{"compound": "on Ru(0001), the step Ru(cyclo-C(CHCH3)CHCHCHCH)(a) → Ru(a) + cyclo-C(CHCH3)CHCHCHCH(a)", "method": "harmonic transition-state theory on r2SCAN+rVV10//rev-vdW-DF2", "remark": "the same calculation in rev-vdW-DF2 missed its lab check on barriers; an adsorbate's ring lies on the surface, and has nearly left its metal; the barrier may be too low, as DFT didn't follow the whole path", "log10 of the forward rate constant in s⁻¹ (200 °C)": 8.0, "log10 of the forward rate constant in s⁻¹ (300 °C)": 8.9, "log10 of the forward rate constant in s⁻¹ (400 °C)": 9.5}
{"compound": "*SiH4 → *SiH3 + *H on Rh(111) predosed with fluorine to 11.9 atoms nm⁻²", "system": "supercell area of 1.01 nm²", "method": "harmonic transition-state theory on rev-vdW-DF2", "remark": "this method missed its lab check on clean surfaces' barriers; it may split as it lands", "log10 of the forward rate constant in s⁻¹ (200 °C)": 5.8, "log10 of the forward rate constant in s⁻¹ (300 °C)": 6.9, "log10 of the forward rate constant in s⁻¹ (400 °C)": 7.6}